DFT results

We ran r²SCAN on the (010) surface plane of CoGa2Mg [No. 62] (no spin) and found that its work function is 3.9 eV. We ran r²SCAN on As2CsRu2 [No. 139] (face: (0 0 1)) and found that its share of the equilibrium shape on {001} is 55 %. When Cr7IrTa8O32 [P1] is calculated with r2SCAN+U, the energy of formation is -2.8 eV/atom. When the (111) surface plane of BBa2LaO5 [No. 140] is calculated with r²SCAN, the ionization energy is 3.5 eV. When the (121) surface plane of Au2Se4SiZn [No. 82] is calculated with r²SCAN (remark: perhaps lowered by a distortion), the surface energy is 0.1 J/m2. We ran r2SCAN+rVV10 on hexagonal H3NdO3 (remark: 4f levels left out) and found that its calculated band gap is 4.2 eV. We ran r2SCAN+rVV10 on As13Cs6Ga17Ge4 [No. 216] and found that its volume is 24 Å³/atom. We ran r2SCAN+rVV10 on BaIn7Sc6Te14 [No. 148] (remark: with spin-orbit coupling) and found that its energy above competing phases is 62 meV/atom. We ran r²SCAN on IrMgOsTa [No. 216] and found that its volume is 15 Å³/atom. When interstitial Cu in ZnAl3GeN5 [Cm] is calculated with the study of a defect (r2SCAN, against HSE06's band edges), the defect's formation energy in mid-gap, under the growth that favours it is 4.09 eV and the interstitial's formation energy in mid-gap, from its element is 3.71 eV. When the (0001) surface plane of Co7GeTi4 [No. 164] is calculated with r²SCAN, the surface energy is 2.1 J/m2. When the (11-1) surface plane of Ca3N6Si2Sr2 [No. 12] is calculated with r²SCAN, the surface energy is 0.9 J/m2.